Calculated properties

crystal	space group	method	remark	net magnetization [μ_B/atom]
HoAg2Al	Fm-3m	DFT (r2SCAN)	4f moments left out	0.0
monoclinic ReLi5O6	C2/m	DFT (r2SCAN)	-	0.0
trigonal ZnMg2O3	P-3m1	hybrid DFT (HSE06)	-	0.0
rhombohedral AgAsSe2	R-3m	DFT (PBE)	-	0.0